At the SevenNet-0 (machine-learned potential) level, Cd1 Ge2 O6 Zn1 (No. 15) shows a lowest optical phonon at the zone centre (negative if imaginary) of 61.16 cm⁻¹.

According to MACE-MPA-0 (machine-learned potential), ordered Zr0.8Ti0.2N (No. 87) has a lowest optical phonon at the zone centre (negative if imaginary) of 129.3 cm⁻¹.